Calculated properties

Within DD-PBE0 on HSE06 geometries, a silicon–molybdenum defect pair (Si_In–Mo_In) in bixbyite indium sesquioxide (space group Ia-3) (charge +2, spin 1, on the In site with 6 O at a mean 2.19 Å and the In site with 6 O at a mean 2.19 Å, about C1 symmetry, nucleus: In with 6 O at 2.15 to 2.37 Å, 3.3 Å from the atom with the most spin) is found to have an indium-115 quadrupole coupling constant eQV_zz/h of 205 MHz and a local spin population from Voronoi analysis of 0.012 electrons.